Formula & Space group & Functional & Incompressibility [GPa] \\
\hline
In$_2$BP$_3$ & I-4m2 & SOGGA & 88 \\